First-principles data

Mg2AgO6I in R3, #146 by SCAN -> optical transition energy (median) 9.795 eV
Mg3Cd4Se7 in R3m, #160 by HSE06 -> calculated bandgap 1.88 eV
ordered GaAs0.8Sb0.2 in R-3m, #166, at the lattice parameters of In5As4Sb by r²SCAN -> calculated bandgap 0.00 eV
CuNCO in Cmcm, at 8 GPa by GLLB-SC -> mh* (harmonic average over directions) 1.235 m_e
Na2Li4UO6 in P-3m1 by MACE-MPA-0 (machine-learned potential) -> formation energy per atom -2.26 eV/atom
CaLaFe4Ge4 in P4/mmm, #123 by GGA-PBEsol (remark: without LO-TO splitting) -> highest-frequency Γ mode without LO–TO splitting 312 cm⁻¹
BaSrHfS4 in P21/m, #11 by MS1 -> effective mass of electrons 0.66 m_e
VMnIrRh in Pmmm, #47 by LDA (remark: without LO-TO splitting) -> highest-frequency Γ mode without LO–TO splitting 239 cm⁻¹
V5RuSi2 in P-4m2, #115 by GGA-PBEsol -> formation energy per atom -0.63 eV/atom
Hg5PbS3Se3 in P3m1, #156 by PET-OMat-S (machine-learned potential) -> formation energy per atom -0.18 eV/atom
MoAg2 in Immm, #71 by HSE06 (remark: doubtful: it includes the strain energy of another functional's geometry) -> formation energy per atom 0.73 eV/atom
C16H16N2Se4 in P-1 by HSE06+D3(BJ) (remark: doubtful) -> mh* (harmonic average over directions) 3.195 m_e
MnRuFeAl in F-43m, #216 by GGA-PBEsol (remark: not the ground state) -> volume per atom 12.0 Å^3/atom
SeO3 in P-421c, #114, 4 GPa by r2SCAN+D3(BJ) -> effective mass of electrons 0.55 m_e
Ti2Cr in I4/mmm, #139 by MACE-MPA-0 (machine-learned potential) -> formation energy per atom 0.02 eV/atom
ZrCu2Pb in P63/mmc, #194 by r²SCAN -> calculated bandgap 0.00 eV